Calculated properties

DD-PBE0 on HSE06 geometries run on monoclinic hafnium oxide (#14), Ca_Hf–Ta_Hf complex, charge -2, spin 1/2, about C1 symmetry, nucleus: Hf with 7 O at 2.04 to 2.24 Å, 3.58 Å from the atom with the most spin (remark: hardly checked against measurements for such a metal; the isotropic part lacks core polarization) finished: isotropic ¹⁷⁷Hf hyperfine coupling a = 5.79 MHz, axial ¹⁷⁷Hf hyperfine coupling b (A∥ = a + 2b) = -0.24 MHz